Formula; Space group; System; Theory; Result
spinel nickel cobalt sulfide; -; -3.6% biaxial strain in (110), no Poisson relaxation; PBEsol; "mean nearest-neighbor separation 2.101 angstrom; minimum distance from S to its nearest neighbors 2.074 angstrom; distance from sulfur to the furthest atom in its first coordination sphere 2.182 angstrom"
Sc₂In₂AlN₅; Imm2, No. 44; under +4.5% shear between [100] and [010]; PBE; "mean nearest-neighbor separation 2.202 angstrom; minimum distance from In to its nearest neighbors 2.263 angstrom; distance from indium to the furthest atom in its first coordination sphere 2.370 angstrom"
hexagonal gadolinium oxide; -; +2% biaxial strain in (0001), no Poisson relaxation; PBEsol; "mean nearest-neighbor separation 2.336 angstrom; minimum distance from O to its nearest neighbors 2.265 angstrom; distance from oxygen to the furthest atom in its first coordination sphere 2.622 angstrom"
TaSe2; -; sheet; PBE; "mean nearest-neighbor separation 2.612 angstrom; thickness between the outermost atoms 3.354 angstrom; length of lattice vector a 3.470 angstrom; avg. NN distance at the Ta site (6 neighbors) 2.612 angstrom"
Co₂TiAl₄; Cm, No. 8; -2.25% strain along the [001] axis, no transverse cell relaxation; r2SCAN; "mean nearest-neighbor separation 2.479 angstrom; minimum distance from Co to its nearest neighbors 2.428 angstrom; distance from cobalt to the furthest atom in its first coordination sphere 3.115 angstrom"
Pt₁₀GaAlP₂; Pmmm, No. 47; +3% strain along the [100] axis, no transverse cell relaxation; PBEsol; "mean nearest-neighbor separation 2.535 angstrom; minimum distance from P to its nearest neighbors 2.420 angstrom; distance from phosphorus to the furthest atom in its first coordination sphere 2.480 angstrom"
CuZn2GaSe4; I-42m; on the lattice of CuCd2GaSe4; PBE; "mean nearest-neighbor separation 2.558 angstrom; avg. NN distance at the Zn site (4 neighbors) 2.590 angstrom"
NiAs (nickel arsenide); P6₃/mmc, No. 194; using the MnAs cell parameters; PBE; "mean nearest-neighbor separation 2.525 angstrom; avg. NN distance at the Ni site (8 neighbors) 2.582 angstrom"